Crystal, Symmetry, Case, Theory, Remark, Result, measured
high-pressure clinoenstatite (magnesium metasilicate), -, -, DFT-r2SCAN, -, average total dielectric constant (electronic + ionic) 7.2; average polar optical phonon energy ħω_po 86 meV; average phonon energy ⟨ħω⟩ 62 meV, "MgSiO3 (phase not stated): static permittivity = 6 (ceramic, at 1 MHz)"
Sr4CrTaO8, Cmmm, -, DFT-HSE06, -, high-frequency dielectric constant ε∞ 3.95; real part of the refractive index 1.99; optical birefringence 0.013; sub-bandgap reflectance 0.109; electronic polarizability αe 23.0 Å³ per formula unit, -
tetragonal InIr2Ta2Sb, I-42d, -, DFT-r2SCAN, -, high-frequency dielectric constant ε∞ 17.2; ε_ionic 8.52; real part of the refractive index 4.15; optical birefringence 0.012; sub-bandgap reflectance 0.374; electronic polarizability αe 23.9 Å³ per formula unit, -
beta-SnSe, Cmcm, electrons, r2SCAN + SOC, "The undoped crystal's own electrons and holes change the coefficient by 10 μV/K or more up to 10¹⁹ per cm³ at 600 K and up to 10¹⁹ at 900 K, and the second set's often at heavier doping and lower temperature too. Those values, of which some even have their sign reversed, hang on the gap, and on giving electrons and holes the same relaxation time. r2SCAN usually makes a gap too narrow. HSE06 gives these bands a gap of 0.45 eV", Seebeck coefficient at 600 K and a carrier concentration of 1e+18 cm⁻³ -105 μV/K; Seebeck coefficient at 600 K and a carrier concentration of 1e+19 cm⁻³ -266 μV/K; Seebeck coefficient at 600 K and a carrier concentration of 1e+20 cm⁻³ -113 μV/K, -
wurtzite-stannite MgCu2SiS4, -, -, DFT-r2SCAN, -, "average linear thermal expansion coefficient at 300 K 9.6 ppm/K; mean CLTE, 300 K to 1000 K 10.7 ppm/K; full-QHA average linear expansion coefficient α at 300 K 10.0 ppm/K; Grüneisen parameter γ at 300 K 1.16; thermal pressure coefficient at 300 K 2.2 MPa/K; ZPE-induced relative change in equilibrium volume 0.65 % of volume", -
rhombohedral VUBa3S6, R-3c, at T = 600 K, r2SCAN+rVV10, -, phonon frequency below which 50% of the heat is carried for a grain size of 100 nm 43 cm⁻¹; phonon frequency below which 90% of the heat is carried for a grain size of 100 nm 111 cm⁻¹, -
triclinic CuAgCa2F8, P-1, -, DFT-r2SCAN, -, highest lattice vibrational frequency 539 cm⁻¹; highest zone-center longitudinal optical phonon frequency 539 cm⁻¹; phonon band centre 252 cm⁻¹; Debye characteristic temperature from the first moment of the phonon spectrum 483 K; maximum phonon gap width Δω_max 0 cm⁻¹; vibrational energy at 0 K 46.9 meV atom⁻¹, -
monoclinic GeNb2O6, C2/c, negative charge carriers (e⁻), HSE06 + SOC, -, Seebeck coefficient at 900 K and a carrier concentration of 1e+18 cm⁻³ -787 μV/K; Seebeck coefficient at 900 K and a carrier concentration of 1e+19 cm⁻³ -588 μV/K; Seebeck coefficient at 900 K and a carrier concentration of 1e+20 cm⁻³ -391 μV/K; Seebeck coefficient at 900 K and a carrier concentration of 1e+21 cm⁻³ -196 μV/K, -
groutite (manganese oxyhydroxide), -, at T = 600 K, r2SCAN+U, -, phonon thermal conductivity along the a axis 3.6 W/m·K; lattice contribution to the b-axis thermal conductivity 21 W/m·K; lattice thermal conductivity along [001] 5.5 W/m·K, -
orthorhombic Ni4Zr3Ge4, Immm, -, r2SCAN + SOC, "The undoped crystal's own electrons and holes change the coefficient by 10 μV/K or more up to 10²⁰ per cm³ at 300 K, up to 10²¹ at 600 K and up to 10²¹ at 900 K, and the second set's often at heavier doping and lower temperature too. Those values hang on the overlap, and on giving electrons and holes the same relaxation time. HSE06 gives these bands no gap", a-axis electrical conductivity per relaxation time σ/τ of the undoped material at 300 K 120 ×10¹⁸ per Ω m s; a-axis electrical conductivity per relaxation time σ/τ of the undoped material at 600 K 130 ×10¹⁸ per Ω m s; a-axis electrical conductivity per relaxation time σ/τ of the undoped material at 900 K 130 ×10¹⁸ per Ω m s; ratio of b-axis electrical conductivity to relaxation time at 300 K without doping 78 ×10¹⁸ per Ω m s; ratio of b-axis electrical conductivity to relaxation time at 600 K without doping 91 ×10¹⁸ per Ω m s; ratio of b-axis electrical conductivity to relaxation time at 900 K without doping 99 ×10¹⁸ per Ω m s, -
trigonal Ca2BaS3, P-3m1, negative charge carriers (e⁻), r2SCAN + SOC, -, Seebeck coefficient at 300 K and a carrier concentration of 1e+18 cm⁻³ -506 μV/K; Seebeck coefficient at 300 K and a carrier concentration of 1e+19 cm⁻³ -310 μV/K; Seebeck coefficient at 300 K and a carrier concentration of 1e+20 cm⁻³ -132 μV/K; Seebeck coefficient at 300 K and a carrier concentration of 1e+21 cm⁻³ -33 μV/K, -
BaAu2P4, Fddd, holes, HSE06 + SOC, -, Seebeck coefficient at 300 K and a carrier concentration of 1e+18 cm⁻³ 525 μV/K; Seebeck coefficient at 300 K and a carrier concentration of 1e+19 cm⁻³ 326 μV/K; Seebeck coefficient at 300 K and a carrier concentration of 1e+20 cm⁻³ 133 μV/K; Seebeck coefficient at 300 K and a carrier concentration of 1e+21 cm⁻³ 21 μV/K, -